titanium silicide TiSi (Cmmm, no. 65), +3% biaxial strain in the (001) plane
functional: PET-OMat-S (machine-learned potential)
volume per atom: 15.1 Å³/atom

In$_{2}$Ga$_{3}$N$_{2}$As$_{3}$ (Imm2, no. 44), +1% uniaxial strain along [100]
functional: DFT (PBE)
lattice parameter along the a axis: 3.919 Å
lattice parameter b: 3.879 Å
lattice parameter c: 26.77 Å
ρ$_{calc}$: 5.643 g/cm³
average nearest-neighbor distance: 2.324 Å
shortest As–X distance (X in the first shell): 2.441 Å

TiMoCo intermetallic (Ima2, no. 46), +1.2% biaxial strain in the (100) plane
functional: r2SCAN+rVV10
N(E) within ~0.2 eV of E$_{F}$: 1.008 states/eV per atom
strain energy E$_{s}$: 4.664 meV per atom
mean biaxial stress (tension positive): 4.456 GPa

ruthenium zirconium nitride RuZr$_{2}$N$_{3}$ (P-3m1, no. 164)
functional: DFT (PBE)
enthalpy of formation: -1.03 eV per atom